DFT results

At the HSE06 level, a N–Ge defect pair (N_O–Ge_Al) in α-Al₂O₃ (R3̄c, no. 167) (q = -1, S = 1/2, approximately C1 symmetry) (remark: this charge is never the stable one) shows a total spin population on the Al atoms of 0.02 electrons, a total spin population on the Ge atoms of 0.43 electrons, a total spin population on the N atoms of 0.10 electrons and a total spin population on the O atoms of 0.45 electrons. According to r²SCAN on HSE06 geometries, a B–B defect pair (B_Al–B_Al) in wurtzite AlN (q = -1, S = 1/2, approximately C1 symmetry) (remark: this charge is never the stable one) has a total spin population on the Al atoms of 0.27 electrons, a total spin population on the B atoms of 0.48 electrons and a total spin population on the N atoms of 0.25 electrons.